DFT results

Calculations on monoclinic HfSnS3Se [Pm, no. 6] (same cell size and shape as TiSnS3Se) with rVV10 (remark: without LO-TO splitting) yield a highest-frequency Γ mode without LO–TO splitting of 323 cm^-1.

Calculations on monoclinic SbGa3NAs3 [Pm, no. 6] with MACE-MPA-0 (machine-learned potential) (remark: doubtful: it relaxed to a cell whose proportions differ from the given one's by over 8%; without LO-TO splitting) yield a highest-frequency Γ mode without LO–TO splitting of 415 cm^-1.

With PET-OMAD-S (machine-learned potential), we obtain for PdGaSn [F-43m] (on the lattice of PdAlSn) (remark: without LO-TO splitting) a highest-frequency Γ mode without LO–TO splitting of 172 cm^-1.

With PBEsol, we obtain for Cr4Ru [I4/m] (+1% biaxial strain in the (001) plane) (remark: without LO-TO splitting) a highest-frequency Γ mode without LO–TO splitting of 296 cm^-1.